Simulation summary

PET-OMAD-S (machine-learned potential) run on trigonal Ti3AlN4 (#156) finished: volume = 11.5 Å3/atom
PBE+D3(BJ) run on monoclinic HfPtS4 (#10) finished: volume = 19.7 Å3/atom
MACE-MPA-0 (machine-learned potential) run on orthorhombic Ru3Pt (#44) finished: volume = 14.2 Å3/atom
GFN1-xTB (tight binding) run on ZrSi4GeN8 (I-4) finished: volume = 11.2 Å3/atom